HfZrTi2N4 in Pmmm by PBEsol → formation energy -1.9 eV/atom